HSE06 + SOC predicts that the interface of Zn0.25Cd0.75S0.875Se0.125 with ZnTe grown on InP(001) has an electron barrier from the first layer into the second of 1.347 eV, a hole barrier from the first layer into the second of -1.390 eV, a computed first layer's gap of 2.063 eV and a computed second layer's gap of 2.021 eV.
r²SCAN with HSE06 band edges gives ZrRuSi on top of 3C-SiC (001) (remark: this method failed its lab check) an electron barrier of 0.35 eV and a hole barrier of 1.87 eV.